Computed values

tetragonal cadmium indate (space group I41/amd), Ta on the In site, on 1 of 8 sublattice sites / MACE-MPA-0 (machine-learned potential) / substitution energy -2.73 eV
cubic Ag4TeO4S (space group P213), Se on the S site, on 1 of 4 sublattice sites / LDA (remark: doubtful: it includes the strain energy of another functional's geometry) / substitution energy 3.46 eV